r2SCAN run on C-polar (111) surface of zinc-blende SiC at +0.8% applied strain with CN at two-thirds of the sites and hydrogen at the rest finished: electron affinity = 8.61 eV
r2SCAN+rVV10 run on zirconium silicon sulfide (P4/nmm, No. 129) finished: volumetric mass density = 4.94 g/cc, signed distance to the hull of all other phases (positive above) = -118 meV per atom, atomisation energy per atom = 6.02 eV per atom, density of states at the Fermi level = 0.12 per eV per atom; vs lab value: density = 4.91 g/cm³ (tetragonal, directly measured density)
DFT-r2SCAN run on EuRu₂Ga₂B (europium ruthenium gallium boride) (P4/mmm, No. 123) finished: cell volume per atom = 16.2 A^3/atom
DFT-PBEsol run on 1 µm In₂AsP film with a doping density of 1 × 10^15 cm^-3 finished: energy of formation from the binary constituents = 5.9 meV per atom